Simulation summary

1. Sr7ClF13 [P3]: r²SCAN clamped-ion dielectric permittivity ε(∞) 2.35, frequency of the softest optical mode at the Brillouin-zone center 61 cm⁻¹, maximum zone-center phonon frequency with LO-TO splitting 409 cm⁻¹, mean polar phonon frequency 143 cm⁻¹
2. AcAgO2 [R-3m]: r²SCAN+rVV10 V/N 21.0 Å³/atom
3. RbCa₂RhH₈ [P-3m1, trigonal]: r²SCAN Raman efficiency of the most intense line between 1800 and 2800 cm⁻¹ 497.9 10⁻⁹ per cm and steradian
4. In₃SbTe₃ [R3m, rhombohedral]: r²SCAN+rVV10 formation enthalpy -0.36 eV atom⁻¹